At the RPBE at r2SCAN's lattice level, the Zn_Ga-Be_i complex in wurtzite GaN (charge state +1, Cs symmetry) shows an interatomic distance d_Be–N from the defect Be, averaged over 2 adjacent N atoms of 1.659 Å.